Computed values

Compound  System  Functional  Remark  Result
bare RuAl(110)  surface Ru atom (bonded to 6 Al and 4 Ru, and to 2 C of the adsorbate; 0.2 Å above the adsorbate-free surface's top heavy atom; one of 2 alike) beside intact adsorbed aniline, coverage 1.00 per nm²  PBEsol ΔSCF on r2SCAN+rVV10 geometries  its lab check passed, but had no case like this; its calibration, in a metal, may not carry over  core-level Ru 3d5/2 binding energy (from the Fermi level, calibrated to one measured line) 278.89 eV
H-covered Ru(0001) (θ = 1 ML, fcc sites)  surface Ru atom (bonded to 2 H and 9 Ru, and to S of the adsorbate; 0.1 Å above the adsorbate-free surface's top heavy atom; one of 3 alike) beside reacted COS (turned into CHOS (with H from the slab, on Ru)), coverage 0.99 per nm²  PBEsol ΔSCF on r2SCAN+rVV10 geometries  its lab check passed, but had no case like this; other products may be lower  core-level Ru 3d5/2 binding energy (from the Fermi level, calibrated to one measured line) 279.91 eV; core-level Ru 3d5/2 binding-energy shift (relative to the substrate's own line) -0.08 eV